Simulation summary

When LiGaSnF$_6$ [P312] is calculated with r2SCAN, the mean Bader charge (Li) is 0.92 e, the mean Bader charge (Ga) is 2.19 e, the mean Bader charge (Sn) is 1.72 e and the mean Bader charge (F) is -0.80 e. We ran r²SCAN+rVV10 on ordered Sr$_3$As$_{0.5}$P$_{1.5}$ [P2$_1$/c] and found that its mean Bader charge (Sr) is 1.40 e, its mean Bader charge (As) is -2.08 e and its mean Bader charge (P) is -2.10 e. We ran r2SCAN on spinel MnCr$_2$S$_4$ and found that its mean Bader charge (Mn) is 1.25 e, its mean Bader charge (Cr) is 1.42 e and its mean Bader charge (S) is -1.02 e. When WPd$_3$ [Pmmn] is calculated with r2SCAN, the mean Bader charge (W) is 1.13 e and the mean Bader charge (Pd) is -0.38 e. We ran r2SCAN on Co$_6$Ga$_5$Ge [Cmmm] and found that its mean Bader charge (Co) is -0.30 e, its mean Bader charge (Ga) is 0.35 e and its mean Bader charge (Ge) is 0.04 e. When AlH$_4$ [P$\bar{3}$1m] is calculated with r²SCAN+rVV10, the mean Bader charge (Al) is 2.40 e and the mean Bader charge (H) is -0.60 e. We ran r2SCAN on K$_2$TcO$_2$F$_4$ [C2/m] and found that its mean Bader charge (K) is 0.91 e, its mean Bader charge (Tc) is 2.68 e, its mean Bader charge (O) is -0.86 e and its mean Bader charge (F) is -0.70 e. We ran r2SCAN on MnRhIr3 [Cm] and found that its mean Bader charge (Mn) is 0.90 e, its mean Bader charge (Rh) is -0.05 e and its mean Bader charge (Ir) is -0.28 e. When BaAuScTe$_3$ [C2/m] is calculated with r²SCAN+rVV10, the mean Bader charge (Ba) is 1.37 e, the mean Bader charge (Au) is -0.30 e, the mean Bader charge (Sc) is 1.70 e and the mean Bader charge (Te) is -0.92 e. We ran r2SCAN on ZrNi3Zn9 [C2/m] and found that its mean Bader charge (Zr) is 1.56 e, its mean Bader charge (Ni) is -0.44 e and its mean Bader charge (Zn) is -0.03 e. When V$_{12}$WGe$_3$ [Pmmm] is calculated with r2SCAN, the mean Bader charge (V) is 0.48 e, the mean Bader charge (W) is -1.66 e and the mean Bader charge (Ge) is -1.39 e. When K$_2$AsP$_2$ [Fmmm] is calculated with r²SCAN+rVV10, the mean Bader charge (K) is 0.79 e, the mean Bader charge (As) is -0.41 e and the mean Bader charge (P) is -0.58 e. We ran r2SCAN on Mn2ZrS4 [P4122] and found that its mean Bader charge (Mn) is 1.27 e, its mean Bader charge (Zr) is 2.23 e and its mean Bader charge (S) is -1.19 e. We ran r²SCAN+rVV10 on Li$_2$CdSnBr$_6$ [R3] and found that its mean Bader charge (Li) is 0.91 e, its mean Bader charge (Cd) is 1.10 e, its mean Bader charge (Sn) is 1.21 e and its mean Bader charge (Br) is -0.69 e. When α-KMo$_2$O$_2$(PO$_4$)(P$_2$O$_7$) is calculated with r²SCAN+U, the mean Bader charge (K) is 0.92 e, the mean Bader charge (Mo) is 2.68 e, the mean Bader charge (P) is 3.89 e and the mean Bader charge (O) is -1.38 e. We ran r²SCAN+rVV10 on Ba$_5$P$_9$ [Fdd2] and found that its mean Bader charge (Ba) is 1.34 e and its mean Bader charge (P) is -0.75 e.